r²SCAN predicts that the point defect Si_Ga in NbCr4Ga (space group #216) (1 of 4 replaced) has a lattice parameter a of 6.779 Å, an average of the 16 shortest interatomic distances from the doping site of 2.830 Å and a relative change in mean atomic volume of -0.745 %.
PBEsol gives Ag3AuS2 (space group Ibam) (remark: doubtful: it relaxed to a cell whose proportions differ from the given one's by over 8%) a lowest optical phonon frequency at Γ (imaginary shown as negative) of 24.92 cm-1.
HISS+SOC gives the (100) surface of Hg5S3Se2 (space group C2) (18.9 Å film) a CBM depth below vacuum of 5.2 eV.
rVV10 gives a nanosheet of Ti2Sn3SSe9 (space group #8) (1L) (remark: doubtful) a work function φ of 5.9 eV.
r²SCAN predicts that a HfGeO4(100) slab (space group #125) (d_slab = 12.7 Å) has a CBM depth below vacuum of 3.6 eV.
r2SCAN+SOC predicts that MgAg2SiSSe3 (space group #8) has a calculated lowest direct band-gap energy E_dir of 1.413 eV.
optB88-vdW predicts that the point defect Cs_Ba in Ba2IrPt3Ge4 (space group #115) (1 of 8 replaced) (remark: doubtful: the cells may differ in a second way, such as a distortion that only some of them made, so their differences needn't come from the stated change) has a density of states within about 0.4 eV of the Fermi energy of 0.554 states/eV per atom.
PBEsol gives an Y3Co2(0001) slab (space group #164) (d_slab = 11.6 Å) an average nearest-neighbor distance of 2.744 Å, a film thickness measured between the outermost atomic centers of 9.622 Å and a smallest interatomic separation of 2.728 Å.
r²SCAN gives VW (space group #74) a density of states within about 0.2 eV of the Fermi energy of 0.832 states/eV per atom and a mean Fermi speed of 4.661 10⁵ m/s.
r²SCAN predicts that the point defect Fe_Co in Sr3CoC3N3 (space group #176) (1 of 4 replaced) has a total magnetic moment per cell of 1 Bohr magnetons and a max. atomic spin moment ms of 1.069 Bohr magnetons.
PBEsol predicts that the point defect Br_S (next to 1 Nb and 2 Ta) in TaNb2WS8 (space group #25) (1 of 16 replaced) has a density of states within about 0.4 eV of the Fermi energy of 0.442 states/eV per atom.
r²SCAN predicts that an In2GaPSb2(100) slab (space group #119) (d_slab = 4.4 Å) has a VBM depth below vacuum of 4.9 eV.
PBEsol+D3(BJ) predicts that a MgB2C2(001) slab (space group #58) (d_slab = 5.5 Å) has a VBM depth below vacuum of 5.1 eV.
r2SCAN+D3(BJ) gives a nanosheet of MgI2 (space group #166) (2L) a CBM depth below vacuum of 2.5 eV.
LDA gives the point defect V_Br^{×} in Ag3BrI2 (space group #8) (30-atom host supercell, chemical potentials taken from the elemental phases) a defect formation energy of 2.5 eV.
r2SCAN+SOC predicts that Al substituting for Si in Hf2PdSi2 (space group Immm) (1 in 16) has a density of states within about 0.4 eV of the Fermi energy of 0.508 states/eV per atom.